According to PBE+D3(BJ), Cl substituting for Te in WMoS3Te (P3m1) (1 in 4) has an a of 3.200 Å, a lattice constant c of 12.57 Å, a mean distance between the dopant and its 3 nearest neighbours of 2.481 Å and a relative variation of the volume per atom of -1.426 %.
According to MS2, a lead substitutional on zirconium (3-fold site) in MoZrN2 (P-6) (16.7% Pb substitution) has an electronic DOS in a window of about ±0.4 eV centered on the Fermi energy of 0.344 states/eV per atom.
According to DFT (LDA), ordered Ba0.5Sr0.5Zr0.5Ti0.5O3 (F-43m) has a θ_D^el of 599.4 K.
According to MACE-MPA-0 (machine-learned potential), CdLa2Si (Amm2) has a B_0 of 45 GPa.